DFT results

Compound & Space group & Method & Remark & ΔE$_{f}$ [eV atom⁻¹] \\
\hline
CrReS$_{4}$ & P$\bar{6}$m2 & optB86b-vdW & doubtful: it includes the strain energy of another functional's geometry & -0.61 \\
YGaAl2N4 & Cm & LAK & - & -1.19 \\
Sn$_{2}$CSi & P3m1 & PET-MAD-S 1.6 (machine-learned potential) & - & 0.68 \\
cubic BiAlO$_{3}$ & - & DFT (PBEsol) & - & -2.10 \\